Simulation summary

According to a collision-limit estimate on r²SCAN-D4//PBE0-D3(BJ) with Lindemann falloff, the gas-phase reaction Ta(CH3)3Cl2 → Ta(CH3)2Cl2 + CH3 (remark: not checked against measurements) has a lg(k_upper / s⁻¹) at 300 °C, 100 Pa of N2 of -2.5.

According to r²SCAN+rVV10//rev-vdW-DF2, the elementary step H2O* → OH* + H* on the Si termination of tetragonal MoSi2(112) at 14.5 nm⁻² O precoverage (supercell area of 1.24 nm²) (remark: the same calculation in rev-vdW-DF2 missed its lab check on clean surfaces' barriers; the layer has a lower arrangement that the search missed; the barrier may be too high, as the path starts above the reactants' lowest state; the surface itself rearranges; the layer rearranges into a higher form than its reference, and a lower one may exist; may include a further rebuilding of the surface) has a change in transition-state energy from the clean surface, with both energies relative to the gas of 0.11 eV.

According to transition-state theory on optB88-vdW//r²SCAN+rVV10, the reaction Ru(dmbd)(CO)3 → C9H9O3Ru* + H* (by C-H scission; Ru(dmbd)(CO)3 = tricarbonyl(2,3-dimethylbutadiene)ruthenium) at a full inhibitor layer of bis(dimethylamino)dimethylsilane (bound by SiMe2(NMe2)2 → SiC6H17N2* + ½ H2; 1.9 per nm²) on bare Ru(0001) slab (lateral cell area 1.57 nm², under 10 Pa of gas) (remark: not checked against measurements; an unconfirmed saddle; assumes that the H is carried off; the inhibitors move aside, over an unknown barrier; with estimated vibrations) has a log10 of the net rate per site in s⁻¹ at 150 °C, for this reaction in the absence of competing ones of -11.6, a log10 of the net rate per site in s⁻¹ at 250 °C, for this reaction in the absence of competing ones of -9.9 and a log10 of the net rate per site in s⁻¹ at 350 °C, for this reaction in the absence of competing ones of -8.8.

According to DFT-r2SCAN, a neutral carbon vacancy in vanadium aluminum carbide (V2AlC) in P63/mmc (C chemical potential set to that of the pure element) (remark: not checked against measurements) has an energy of formation of 2.68 eV.